DFT results

Neutral Ni on the Co site (Ni_Co) in NiCoGe₂ (Pmn2₁) (supercell size: 32 atoms, reference: pure elements) was studied in DFT (r2SCAN) (remark: doubtful: it includes the strain energy of another functional's geometry), where its defect formation energy equals -0.42 eV.